According to r2SCAN, a La₃Au electrode on ZrO₂ (remark: a learned potential made the glass; this method failed a lab check: effective work function on HfO₂) has an effective work function of the metal on the dielectric of 3.56 eV.
At the r2SCAN+rVV10 level, fcc Cu(100) on top of cubic ZrOS(100) shows a shortest nearest-neighbour distance across the interface of 2.03 Å and an interface dipole (ID) of 0.188 eV.
According to r2SCAN+rVV10, Fm-3m NaBr(100) on Pnma SrH2(011) has a work per unit area to separate the interface into two free surfaces of 0.396 J m-2, a shortest nearest-neighbour distance across the interface of 2.30 Å and an interface dipole (ID) of 0.167 eV.
According to r2SCAN+rVV10 with HSE06 band edges, a TaS₂ contact to 1L-SnS₂ (remark: this method failed a lab check: a barrier's change between two contacts, against spectra) has a barrier height ΦBn of 1.09 eV and a barrier height ΦBp of 1.37 eV.